We ran B3LYP-D4/C-PCM on the intermediate for breaking the Al-N bond of AlF2(H2O)-NHAl(OH)2(H2O) by HF with H3O⁺ in water, with AlF2(H2O)-NHAl(OH)2(H2O) as a cluster model of AlN (3 further explicit waters, etchant at 1 mol/L, its parts already together, a path on which the metal first binds the new group; at this point: with the bond whole and a new group other than water on the metal) and found that its Al-N bond distance (bond to the leaving group) is 1.920 Å. We ran ωB97X-D3(BJ) on the reactant complex of the gas-phase ligand exchange Mo((CH3)3CN)2(N(CH3)2)2 + Al(CH3)3 → Mo((CH3)3CN)2(N(CH3)2)(CH3) + Al(N(CH3)2)(CH3)2 (in the singlet electronic state) and found that its d(Al–N) for the bond formed by the reaction is 2.04 Å and its Mayer bond order of the Al–N bond formed in the reaction is 0.41. We ran ωB97X-D3(BJ) on the gas-phase reaction between Al(N(CH3)2)3 and Si2H6 that forms AlH(N(CH3)2)2 and CH3N(CH3)SiH2SiH3 and found that its internuclear separation of the reacting Al–N bond in the first reactant is 1.78 Å, its first-reactant Mayer bond order for the Al–N bond that undergoes reaction is 1.11, its Al Hirshfeld charge (first reactant) is 0.58 e, its d(Si–H) of the reacting bond in the second reactant is 1.49 Å, its MBO(Si–H) for the reacting bond in the second reactant is 0.95 and its Hirshfeld charge q(Si) at the reaction centre of the second reactant is 0.2 e. When the gas-phase protolysis Al(N(CH3)2)3 + N2H4 → Al(N(CH3)2)2(NH2NH) + HN(CH3)2 is calculated with ωB97X-D3(BJ), the newly formed Al–N bond distance in product 1 is 1.81 Å, the Al-N Mayer BO (bond formed, product 1) is 1.36, the Hirshfeld charge of Al in the first product is 0.54 e, the H-N distance (new bond, second product) is 1.01 Å and the H–N Mayer bond order in the second product (new bond) is 0.98.